Calculated properties

Q: What does r2SCAN ΔSCF on r2SCAN+rVV10 geometries give for a surface O atom (bonded to H and 2 La, and to Zr of the adsorbate; donating an H bond to O; level with the adsorbate-free surface's top heavy atom; one of 2 alike) beside the adsorbed product of the step O-H* + ZrCl4 → O-ZrCl3* + HCl on (0001)-oriented hexagonal La2O3 with a hydroxylated surface carrying 10.0 OH sites per nm² (surface coverage 0.83 nm⁻²) (remark: its lab check passed, but had no case like this; one of several forms of this termination; the surface is metastable, as it has a lower form; the substrate's O line converged slowly; the product may have lower forms)?
A: The initial-state part of the O 1s shift (relative to the substrate's own line) is 1.44 eV.